With PET-OMAD, anharmonic (SCPH), static frequency at 300 K (on a structure that the potential relaxed and DFT didn't), we obtain for Ag2BaSiTe4 (I222) (temperature: 300) a static frequency of the lowest optical mode at Γ at 300 K by SCPH in a learned potential of 18 cm⁻¹.
With DFT-r2SCAN, we obtain for Cl1 S1 Zr1 (Pmmn, orthorhombic) a least plasma energy over polarisations of 0.84 eV, a share of sunlight that a flat surface absorbs of 57 %, a plasmonic quality −ε1/ε2 at 633 nm of 0.00, a reflectance at 633 nm of 41 % and a transmittance of daylight through a film 10 nm thick of 87 %.
With r2SCANh, we obtain for Ca1 Hg1 O2 (R-3m, rhombohedral) a volume of 17 Å³ per atom.
Calculations on Au1 K3 Po2 (R-3c, rhombohedral) with DFT-r2SCAN yield an electronic permittivity of 4.66.
Calculations on Ge2 H2 S5 (Fdd2, orthorhombic) with r2SCAN+rVV10 yield a volume of 23 Å³ per atom.
With the Bethe-Salpeter equation (on r2SCAN's bands, from HSE06's gap), we obtain for VO2F (P1) (gap: HSE06) a photon energy of the first bright exciton (counted from HSE06's gap) of 2.28 eV.
With DD-RSH-CAM with spin-orbit coupling, we obtain for As1 Cs2 I6 Na1 (Fm-3m, cubic) a theoretical excess of the least direct gap over the band gap by DD-RSH-CAM of 0.26 eV.
Calculations on Cu2 Lu2 S3 Se1 (P3m1, trigonal) with DFT-r2SCAN yield a density of 6.78 g/cm³, an energy above competing phases of 16 meV/atom and a cohesive energy of 4.98 eV/atom.
With r2SCAN, initial state alone, we obtain for Cd2O(SO4) (C2/m) (element: O) a mean initial-state estimate of the O 1s binding energy of 527.23 eV and a range of the initial-state estimates of O 1s over the sites of 0.85 eV.
Calculations on Ba1 F3 I3 Ra2 (Cmme, orthorhombic) with DFT-HSE06 yield a theoretical least direct gap of 5.19 eV.
With r2SCAN, of the electrons alone, at long wavelengths, we obtain for Br2 O11 Te4 Zr2 (P-1, triclinic) a birefringence of 0.240 and a refractive index of 2.154.
Calculations on Na2 Ni1 P2 (Cmcm, orthorhombic) with r2SCAN+rVV10 yield a volume of 19 Å³ per atom.
Calculations on Pt2 Sc1 Zr1 (P-3m1, trigonal) (wavelength: 633, thickness: 10) with PBEsol, from the optical spectrum yield a plasma energy of the free electrons of 3.13 eV.
Calculations on Na2CdSiSe4 (I-4) with r2SCAN+rVV10 yield a density of 3.86 g/cm³ and a cohesive energy of 3.31 eV/atom.
Calculations on S1 Se1 Tc1 (F-43m, cubic) with DFT-HSE06 yield a theoretical least direct gap of 0.97 eV.
With DFT-r2SCAN, we obtain for Au2 Na2 Sn1 (R-3m, rhombohedral) an energy of formation of -0.3 eV per atom.
Calculations on LaHg4In4Pb8 (I4/m) with DFT-r2SCAN yield an energy of formation of -0.1 eV per atom.
With r2SCAN+rVV10, we obtain for K1 Sb1 Sn1 (P6<sub>3</sub>mc, hexagonal) a hole mass in the heaviest direction of 1.21 mₑ, a holes' distance to the next band at their edge of 0.73 eV, an electrons' least distance to the next band, among the states near their edge of 0.49 eV, a holes' least distance to the next band, among the states near their edge of 0.59 eV and a complexity factor of the holes of 4.4.
With DFT-r2SCAN, we obtain for Ir2 Rh1 Sn3 (Amm2, orthorhombic) an energy of formation of -0.3 eV per atom.
With a model fitted to full electron-phonon transport (PBEsol, on bands fitted to HSE06's), we obtain for Cd2 La1 Se4 Tl1 (P-3m1, trigonal) (carriers: electrons) a best power factor with electrons, as a mean over directions, by a model fitted to full matrix elements of 3.9 μW/(cm K²).
With Boltzmann equation in r2SCAN, we obtain for Al1 B2 O6 Rh1 (R-3, rhombohedral) (temperature: 300, grain: 20) a mean lattice thermal conductivity at 300 K by the Boltzmann equation in r2SCAN of 43.36 W/(m K), a lattice thermal conductivity in its worst direction at 300 K by the Boltzmann equation in r2SCAN of 35.16 W/(m K), a ratio of the best direction's lattice thermal conductivity to the worst's at 300 K by the Boltzmann equation in r2SCAN of 1.35, a mean width of the phonons, as a share of their frequency, at 300 K by the Boltzmann equation in r2SCAN of 0.5 %, a share of the lattice thermal conductivity that is tunnelling between modes at 300 K by the Boltzmann equation in r2SCAN of 1 % and a lattice thermal conductivity in r2SCAN at 300 K in grains of 20 nm of 10.5 W/(m K).
Calculations on C1 Ga6 Si1 Ti2 (R-3m, rhombohedral) with DFT-PBEsol yield a density of 5.90 g/cm³ and a states at Fermi level of 0.36 per eV per atom.
With PBEsol, Reuss's bound at 300 K, we obtain for Cs2NaRhF6 (Fm-3m) a Reuss bulk modulus at 300 K by PBEsol of 34.6 GPa.
Calculations on Ag1 Li1 Te2 (Pnma, orthorhombic) with r2SCAN+rVV10 yield a volume of 26 Å³ per atom.
Calculations on NbW2B4 (Immm) with PBEsol with the coupling to phonons yield a Sommerfeld coefficient γ of 7.92 mJ/(mol K²).
With r2SCAN+rVV10, we obtain for Br3 Cl1 Zn1 (C2/c, monoclinic) a theoretical band gap of 2.0 eV.
Calculations on Ba1 Mg1 Na2 P1 (P4/nmm, tetragonal) with r2SCAN+rVV10 yield a width of the hyperbolic range of photon energy of 0.00 eV, a chroma C* of 36, a lightness L* of 67, a redness a* of 11, a yellowness b* of 34 and a least plasma energy over polarisations of 1.57 eV.
Calculations on C1 I1 La2 (P6<sub>3</sub>/mmc, hexagonal) with DFT-PBEsol yield a spin polarisation of the current, negative for the minority spin of 0.0 % and a ratio of the middle to the lowest plasma frequency of 5.0.
With r2SCAN+rVV10, we obtain for Cd1 Na2 Sn1 (P6<sub>3</sub>/mmc, hexagonal) a net moment of 0.0 μB per atom.
With DFT-HSE06, we obtain for K4H3(OH) (Amm2) a theoretical least direct gap of 4.34 eV.
With r2SCAN+rVV10, we obtain for Bi1 Hf1 Rb3 S2 (Imm2, orthorhombic) a volume of 37 Å³ per atom.
When LiNbO3 (R3c) is measured, the band gap is 4.2 eV (trigonal, single crystal). Calculations on ferroelectric LN (R3c, rhombohedral) with DD-r2SCANH with spin-orbit coupling yield a theoretical band gap of 5.7 eV.